We ran r2SCAN meta-GGA on CuFeN (No. 129) (at 12 GPa) and found that its volume per atom is 9.7 Å^3/atom.
We ran MACE-MPA-0 (machine-learned potential) on Zr2Ge (No. 140) and found that its volume per atom is 20.1 Å^3/atom.
When PtSrGe3 (No. 42) is calculated with PET-MAD-S 1.6 (machine-learned potential), the volume per atom is 20.7 Å^3/atom.
We ran GGA-PBEsol on LuLaMgSiO6 (No. 146) and found that its volume per atom is 10.6 Å^3/atom.
When Cu2Sn3Al (No. 42) (uniaxial [010] strain of -1.2%) is calculated with r2SCAN meta-GGA, the volume per atom is 19.0 Å^3/atom.
We ran r2SCAN meta-GGA on Ga2Ti3 (No. 166) and found that its volume per atom is 16.1 Å^3/atom.
When Al3NPAs (No. 156) (uniaxial [1-100] strain of +2%) is calculated with PET-OMAD-S (machine-learned potential), the volume per atom is 17.6 Å^3/atom.
We ran r²SCAN0+SOC on GaHg2CuS4 (No. 121) and found that its volume per atom is 21.8 Å^3/atom.